Computed values

compound & system & method & remark & metastable (3-/4-) CTL above the VBM [eV] & metastable (3-/4-) CTL below the CBM [eV] \\
\hline
m-HfO2 & Hf-site Sn adjacent to O-site C & DFT-HSE06 & some electrons of C_O–Sn_Hf(-4) may be the host's own & 5.40 & 0.29 \\